Computed values

formula & symmetry & system & functional & energy of the lowest unoccupied surface state below the CBM [eV] & azimuthally averaged tensile surface stress [N/m] \\
\hline
CuCrSe2 & R3m & (11-20) surface, ending in CuCrSe2 over CuCrSe2 & DFT-r2SCAN & 0.19 & 0.3 \\